Simulation summary

r2SCAN+rVV10 run on Sr7Mg2Sb2Te6 in P-3m1, #164 finished: formation energy = -1.7 eV/atom
r2SCAN run on CsHf2Rh8Sb2 in P4/mmm finished: formation energy = -0.7 eV/atom
r2SCAN run on titanium vanadium carbide (TiVC2) in R-3m, #166 finished: formation energy = -0.8 eV/atom
r2SCAN run on TaPd intermetallic in P4/nmm, #129 finished: formation energy = -0.4 eV/atom
r2SCAN+rVV10 run on indium tantalum fluoride (InTaF8) in Cmmm, #65 finished: formation energy = -3.1 eV/atom
r2SCAN+rVV10 run on Zn2SnGeN4 in Pna2_1, #33 finished: formation energy = -0.3 eV/atom
r2SCAN+rVV10 run on Sc5Ge4Se14 in C2/m finished: formation energy = -1.1 eV/atom
r2SCAN run on nickel vanadium oxide (NiV3O6) in Ia-3, #206 finished: formation energy = -2.3 eV/atom
r2SCAN run on vanadium cadmium carbide (V10Cd3C5) in P-3m1, #164 finished: formation energy = -0.4 eV/atom
r2SCAN+rVV10 run on defect chalcopyrite MnGa2Se4 finished: formation energy = -0.8 eV/atom
r2SCAN+rVV10 run on GeNb2Te4 in C2/m, #12 finished: formation energy = -0.4 eV/atom
r2SCAN run on NaAgAl2(CO3)2(OH)4 in C2/m, #12 finished: formation energy = -1.8 eV/atom
r2SCAN+rVV10 run on CaMgSeS in R3m, #160 finished: formation energy = -2.0 eV/atom
r2SCAN+U run on lithium nickel gallium oxide (LiNi8Ga3O16) in Pm, #6 finished: formation energy = -1.4 eV/atom
r2SCAN run on α-MnAs in P63/mmc finished: formation energy = -0.5 eV/atom; vs experimental value: formation enthalpy = -13.7 kcal/mol, or -0.297 eV/atom (298 K)
r2SCAN+rVV10 run on Si2Se3S in Cm, #8 finished: formation energy = -0.5 eV/atom
r2SCAN+rVV10 run on lithium lanthanum magnesium arsenide (Li9La2Mg3As7) in P-6, #174 finished: formation energy = -1.0 eV/atom
r2SCAN run on LiFe2Pd2 intermetallic in I4/mmm, #139 finished: formation energy = -0.2 eV/atom
r2SCAN+rVV10 run on gallium sulfide (Ga2S3) in P-3m1, #164, no spin finished: formation energy = -0.7 eV/atom; vs experimental value: Ga2S3 (Cc): formation enthalpy = -516.3 kJ/mol, or -1.07 eV/atom (298 K)
r2SCAN+rVV10 run on Ge2TeSe in R-3m, #166 finished: formation energy = -0.1 eV/atom
r2SCAN run on zirconium niobium carbide (Zr4NbC5) in I4/mmm, #139 finished: formation energy = -0.9 eV/atom
r2SCAN+rVV10 run on scandium ruthenium copper telluride (ScRuCuTe) in F-43m, #216 finished: formation energy = -0.2 eV/atom
r2SCANh run on lanthanum arsenide (LaAs) in F-43m, #216 finished: formation energy = -1.4 eV/atom; vs experimental value: LaAs (NaCl structure, Fm-3m): formation enthalpy = -73 kcal/mol
r2SCAN+rVV10 run on magnesium indium fluoride (MgInF3) in Pm-3m, #221 finished: formation energy = -3.0 eV/atom